Computed values

At the rev-vdW-DF2 level, the elementary step Al(CH₃)₃* → Al(CH₃)₂* + CH₃* on RuAl(110) with mixed Al/Ru termination (remark: further bonds break past the saddle) shows a transition-state Al–C bond length for the bond being broken of 2.38 angstrom, an absolute value of the transition-state imaginary frequency, frozen slab of 145 cm⁻¹, a q_Bader(ads) at the TS of 0.32 e and a ZPVE correction to the forward barrier height of -0.02 eV.